DFT results

Formula & Symmetry & Case & Theory & Density of states N(E) averaged over approximately EF ± 0.2 eV [states/eV per atom] \\
\hline
Ir1 W1(110) slab & P4/mmm & slab thickness = 7.8 Å & DFT (LDA) & 0.991 \\